CuSr2O4(001) slab (I4/mmm), 18.6 Å film by MACE-MPA-0 (machine-learned potential) => surface energy 0.50 J m⁻²
6H-zinc sulfide(10-10) slab (P6_3mc), 11.1 Å film by PBE => surface energy 0.74 J m⁻²
NiPtCo2Fe2(110) slab (P4/mmm), 8.2 Å film by EAM (force field) => surface energy 2.05 J m⁻²
alpha-gallium oxide(0001) slab (R-3c), 9.0 Å film by PBE (remark: doubtful: it includes the strain energy of another functional's geometry) => surface energy 1.02 J m⁻²
Ti4CS(100) slab (I-4m2), 4.5 Å film by PBE => surface energy 1.04 J m⁻²
Zn4CdSSe4(100) slab (Imm2), 6.0 Å film by PET-MAD-S 1.6+D3(BJ) (machine-learned potential) => surface energy 0.61 J m⁻²
Co2ZrSi2 (I4/mmm), (100) surface, 7.4 Å film by MACE-MPA-0 (machine-learned potential) => surface energy 2.34 J m⁻²
GaInPAs(11-20) slab (P3m1), 6.1 Å film by PBE (remark: doubtful: it includes the strain energy of another functional's geometry) => surface energy 0.44 J m⁻²
L12 SnPd3(111) slab (Pm-3m), 11.5 Å film by PBEsol => surface energy 1.41 J m⁻²
Ag3Hg(111) slab (Pm-3m), 9.4 Å film by LDA => surface energy 0.99 J m⁻²
Ga2Zn2Ba(100) slab (P4/nmm), 4.5 Å film by PET-OMat-S (machine-learned potential) => surface energy 0.62 J m⁻²
MgBaGe(100) slab (P4/nmm), 9.3 Å film by PBE (remark: doubtful: it includes the strain energy of another functional's geometry) => surface energy 0.72 J m⁻²
IrPd3 (P21/m), (010) surface, 3.9 Å film by MACE-MPA-0 (machine-learned potential) => surface energy 1.69 J m⁻²
cubic dititanium carbide(001) slab, 6.4 Å film by PET-OMat-S (machine-learned potential) => surface energy 1.80 J m⁻²
hexagonal MnCoGe (P63/mmc), (11-20) surface, 4.1 Å film by PBEsol (remark: doubtful: it includes the strain energy of another functional's geometry) => surface energy 2.02 J m⁻²
titanium dioxide(B) (C2/m), (100) facet, 11.7 Å film by BLYP (remark: doubtful: it includes the strain energy of another functional's geometry) => surface energy 0.66 J m⁻² [measured: TiO2 (rutile, P42/mnm): mean surface energy = 2.2 J/m² (anhydrous surface)]
PtNi2 (Immm), (100) surface, 6.7 Å film by PBEsol (remark: doubtful: it includes the strain energy of another functional's geometry) => surface energy 2.42 J m⁻²
TiNbCN (R3m), (11-20) surface, 7.7 Å film by MACE-MPA-0 (machine-learned potential) => surface energy 2.50 J m⁻²
Mo2WSi6(001) slab (C222), 13.2 Å film by PET-MAD-S 1.6 (machine-learned potential) => surface energy 1.76 J m⁻²
ordered Hf0.5Zr0.5O2(010) slab (P2_1/m), 7.2 Å film by PBE => surface energy 0.90 J m⁻²
Si2CGe(11-20) slab (P3m1), 3.4 Å film by r2SCAN => surface energy 0.40 J m⁻²
NaCl-type barium telluride(110) slab, 7.5 Å film by PET-MAD-S 1.6 (machine-learned potential) => surface energy 0.62 J m⁻²
In3PAs2 (C2221), (110) surface, 5.7 Å film by PBEsol => surface energy 0.65 J m⁻²
rock-salt AgCl (Fm-3m), (001) surface, 8.2 Å film by PBEsol => surface energy 0.20 J m⁻²